Computed values

Calculations on the recoil ejection of Sn from the surface of bare (110) surface of rutile SnO2 (outward normal impulse on the tin atom, bound to the surface via 5 oxygen neighbors and recessed 1.59 Å from the highest atom, 1.29 nm² simulation cell at 0 K) with r²SCAN molecular dynamics (remark: not checked against measurements) yield a threshold recoil energy of 15.4 eV and a ratio of the threshold recoil energy to the frozen-atom removal energy of 1.04.